First-principles data

crystal	symmetry	theory	remark	formation energy referenced to the I-4 phases of AgAuGa2Se4 and AgAuAl2Se4 [meV/atom]
AgAuAlGaSe4	I-4, No. 82	HISS+SOC	doubtful: the cell and its end members may not have kept one structure	1.210